Simulation summary

hydroxylated monoclinic (-111) ZrO2 with surface densities of 2.3 × 10¹⁴ cm⁻² terminal OH, 2.3 × 10¹⁴ cm⁻² bridging OH and 2.3 × 10¹⁴ cm⁻² H2O, C atom (in C2H6In; bonded to 3 H and In; one of 2 alike) of the adsorbed product of the step O-H* + InMe3 → O-InMe2* + CH4, coverage 0.75 × 10¹⁴ cm⁻² by HSE06 ΔSCF on r2SCAN+rVV10 geometries (remark: not checked against measurements; the product may have lower forms) → ΔEB(C 1s) relative to gas-phase TMIn (C bound to 3 H and In) -0.58 eV
a-InGaZnO (In:Ga:Zn = 5:1:6), O atom (neighbours Zn at 1.93 Å (which has 4 O), Zn at 2.10 Å (4 O), In at 2.13 Å (5 O), In at 2.42 Å (4 O); 3.05 Å from the defect) at an O vacancy with one H 2.5 Å away (charge -1; as H on metal; the missing O was bonded to 2 In and 2 Zn; the metals nearest to the vacant site are In at 1.6 Å, In at 1.9 Å, In at 2.5 Å, Zn at 2.5 Å and Zn at 2.8 Å) by LAK ΔSCF on r2SCAN geometries (remark: not checked against measurements; a learned potential made the glass; it may ionize in a larger cell; metals trap two of the electrons, and in HSE06 such forms are almost never as stable as charge +1; includes a lasting rearrangement of the glass; without the cell's charged background, about 0.2 eV higher per unit of positive charge) → O 1s chemical shift in binding energy, referenced to the average of all O sites in the defect-free film -0.52 eV
amorphous In-Ga-Zn oxide (In:Ga:Zn = 1:1:2), Zn atom (bonded to 4 O; 3.38 Å from the defect) at an O vacancy holding two H (charge +2; as one H on metal and a hydroxyl; the missing O was bonded to 1 Ga and 2 Zn; nearest metals Ga at 1.9 Å, Zn at 2.0 Å, Zn at 2.5 Å, Ga at 3.3 Å and Zn at 3.4 Å) by r²SCAN (remark: not checked against measurements; a learned potential made the glass; without the cell's charged background, about 0.2 eV higher per unit of positive charge; with the core hole its sign may differ) → Zn 1s XPS binding energy shift (initial-state approximation) referenced to the mean of all Zn sites in the defect-free film 0.04 eV, initial-state Zn 1s core-level binding energy shift relative to the same atom in the defect-free structure 0.08 eV
the reaction Rh(acac)2* → Rh(acac)* + acac* on Rh(100), acac: acetylacetonate by optB88-vdW//rev-vdW-DF2 (remark: the same calculation in rev-vdW-DF2 missed its lab check; DFT didn't follow the whole path) → barrier height from the adsorbed reactant to the transition state 0.73 eV